Simulation summary

Calculations on Pb₃ZnPt₄Ce₂ (space group P4̄m2, tetragonal) with GGA-PBEsol yield a heat of formation of -0.42 eV atom⁻¹. Calculations on Ag₃NiRh₂ (space group C2/m, monoclinic) with LDA (remark: doubtful: it includes the strain energy of another functional's geometry) yield a heat of formation of 0.32 eV atom⁻¹. With vdW-DF-cx, we obtain for Cs2AsGeH (space group P21/m) (remark: doubtful: it includes the strain energy of another functional's geometry) a heat of formation of -0.47 eV atom⁻¹. Calculations on Sn₄Ag₂Cu (space group C2/m, monoclinic) with PET-OMat-S (machine-learned potential) yield a heat of formation of 0.01 eV atom⁻¹. Measurements on SnCu3 (ε) find a formation enthalpy of -31 kJ/mol (298 K). With SG4, we obtain for SnCu₃ (space group P6₃/mmc, hexagonal) a heat of formation of -0.07 eV atom⁻¹. Calculations on KBe4As2P (space group C2/m) with SevenNet-0 (machine-learned potential) yield a heat of formation of -0.31 eV atom⁻¹. With r²SCAN+D3(BJ), we obtain for W2ReS4Se2 (space group Cm) a heat of formation of -0.66 eV atom⁻¹. Calculations on Ag₂Pd₃Sb (space group Cmmm, orthorhombic) with PET-OMat-S (machine-learned potential) yield a heat of formation of -0.23 eV atom⁻¹. With SevenNet-0 (machine-learned potential), we obtain for CrNi3Al2 (space group Cmmm) a heat of formation of -0.38 eV atom⁻¹. Calculations on CdTiPt6 (space group P4/mmm) with rMS-RPBEl (remark: doubtful: it includes the strain energy of another functional's geometry) yield a heat of formation of -0.61 eV atom⁻¹. With SevenNet-0 (machine-learned potential), we obtain for Sr5Bi2OSe (space group P4/mmm) a heat of formation of -1.56 eV atom⁻¹. Calculations on Al₂Tl₂Li₄Se₃S₅ (space group P1, triclinic) with r²SCAN (remark: doubtful: it includes the strain energy of another functional's geometry) yield a heat of formation of -1.09 eV atom⁻¹. With vdW-DF3-opt2, we obtain for BiYCs₂S₄ (space group P2/m, monoclinic) a heat of formation of -1.50 eV atom⁻¹. With r²SCAN, we obtain for Al2Se3S2 (space group Cm) a heat of formation of -0.74 eV atom⁻¹. With HSE06, we obtain for Pd₂YP₂ (space group P4/nmm, tetragonal) (remark: doubtful: it includes the strain energy of another functional's geometry) a heat of formation of -1.03 eV atom⁻¹. With MACE-MPA-0 (machine-learned potential), we obtain for ZrPbO₃ (space group R3̄c, rhombohedral) a heat of formation of -2.58 eV atom⁻¹. Calculations on Ni₁₂CoSn₃ (space group P4/mmm, tetragonal) with GGA-PBEsol yield a heat of formation of -0.15 eV atom⁻¹. With HSE06, we obtain for Al₃GaNb₂ (space group R3̄m, rhombohedral) a heat of formation of -0.32 eV atom⁻¹. Calculations on SnNiPd₂ (space group P4/nmm, tetragonal) with r²SCAN yield a heat of formation of -0.34 eV atom⁻¹. With r²SCAN, we obtain for HgIn₄Se₃ (space group P2/c, monoclinic) a heat of formation of -0.43 eV atom⁻¹. With rMS-RPBEl, we obtain for Cu₃Ir₂Ni (space group Pmmm, orthorhombic) (remark: doubtful: it includes the strain energy of another functional's geometry) a heat of formation of 0.12 eV atom⁻¹. Calculations on ZnGaAlSe3Te (space group P1) with r²SCAN yield a heat of formation of -0.78 eV atom⁻¹. Calculations on SnY₄SiS₂ (space group I4̄m2, tetragonal) with MS-PBEl yield a heat of formation of -1.40 eV atom⁻¹. Calculations on CrHfN (space group P4/nmm, tetragonal) with r²SCAN+rVV10 yield a heat of formation of -1.20 eV atom⁻¹.